Simulation summary

Compound	Space group	Functional	Result	measured
Br3 Cl16 Li1 Rb4 Sn8 Te1	P1	HSEsol	electronic dielectric constant 4.01; minimum optical phonon frequency at q = 0 14 1/cm; maximum zone-center phonon frequency with LO-TO splitting 387 1/cm	-
pyrochlore Y2Ti2O7	-	r²SCAN	electronic dielectric constant 5.38; minimum optical phonon frequency at q = 0 34 1/cm; maximum zone-center phonon frequency with LO-TO splitting 785 1/cm; mean wavenumber of the polar vibrational modes 72 1/cm; lowest principal static relative permittivity 216.4	-
SrTaO2N	Cc	r²SCANh	electronic dielectric constant 5.65; minimum optical phonon frequency at q = 0 50 1/cm; maximum zone-center phonon frequency with LO-TO splitting 1037 1/cm	-
Ge1 Pb3 Te4	I-43m	r²SCAN	electronic dielectric constant 21.87	-
SeS2	P-3m1	HSE06+D3	electronic dielectric constant 19.77; minimum optical phonon frequency at q = 0 -141 1/cm; maximum zone-center phonon frequency with LO-TO splitting 371 1/cm	-
InPa3N6	Cmc21	r²SCANh	electronic dielectric constant 8.80; minimum optical phonon frequency at q = 0 65 1/cm; maximum zone-center phonon frequency with LO-TO splitting 714 1/cm	-
As2 Se2 Te1	R-3m	HSE06+D3	electronic dielectric constant 44.08; minimum optical phonon frequency at q = 0 -93 1/cm; maximum zone-center phonon frequency with LO-TO splitting 248 1/cm	-
Br3 O1 Ta1	P2_1/m	r²SCAN	electronic dielectric constant 3.32; minimum optical phonon frequency at q = 0 15 1/cm; maximum zone-center phonon frequency with LO-TO splitting 749 1/cm; mean wavenumber of the polar vibrational modes 56 1/cm	-
Gd2 O3	C2/m	HSE06, on the structure from r²SCAN	electronic dielectric constant 4.06	Gd2 O3 (Ia-3): electronic permittivity 4.41 (square of refractive index)
2H-SiC	P6_3mc	r²SCAN	electronic dielectric constant 6.59; minimum optical phonon frequency at q = 0 271 1/cm; maximum zone-center phonon frequency with LO-TO splitting 979 1/cm; mean wavenumber of the polar vibrational modes 791 1/cm	electronic permittivity 6.51 (2H, in the basal plane)
Al2 Ga1 La4 O12 Sc1	R-3	r²SCAN	electronic dielectric constant 4.53; minimum optical phonon frequency at q = 0 25 1/cm; maximum zone-center phonon frequency with LO-TO splitting 757 1/cm; mean wavenumber of the polar vibrational modes 164 1/cm	-
La6 O16	C2/m	HSE06, on the structure from r²SCAN+rVV10	electronic dielectric constant 6.42	-
Li3MgZrNb3W4O24	Pmm2	r²SCAN	electronic dielectric constant 4.87; minimum optical phonon frequency at q = 0 -81 1/cm; maximum zone-center phonon frequency with LO-TO splitting 971 1/cm	-
Na3Ca4(N3)3F8	C2/m	r²SCANh	electronic dielectric constant 2.19; minimum optical phonon frequency at q = 0 40 1/cm; maximum zone-center phonon frequency with LO-TO splitting 2269 1/cm	-
ilmenite NaNbO3	-	r²SCANh	electronic dielectric constant 3.61; minimum optical phonon frequency at q = 0 168 1/cm; maximum zone-center phonon frequency with LO-TO splitting 828 1/cm	-
B3 Ca1 Lu1 O7	Cmm2	r²SCAN	electronic dielectric constant 3.30; minimum optical phonon frequency at q = 0 96 1/cm; maximum zone-center phonon frequency with LO-TO splitting 1342 1/cm	-